DFT results

formula  space group  system  theory  result
InGaSSe  P-3m1, #164  -  PBE+D3(BJ)  elastic constant C33 40.03 GPa; elastic constant C44 10.03 GPa; Poisson's ratio (Hill average) 0.260
CdHg4S5  I-4m2  neutral Hg interstitial, 30-atom cell  DFT-PBEsol  largest shift of a host atom 1.154 Å